First-principles data

high-Σ asymmetric grain boundary in fcc Cu (Σ75, 52.2°, planes (3 -4 0)/(2 -11 10)) with interstitial S (site ranked 57 of 62 from the most stable by a learned potential, 1.04 solute atoms per nm²) was studied in RPBE (remark: not checked against measurements; it moved off that site as it relaxed; may depend on the cell's size), where its segregation energy vs. lowest-energy bulk site in Cu (E_seg < 0: bound) equals -0.76 eV.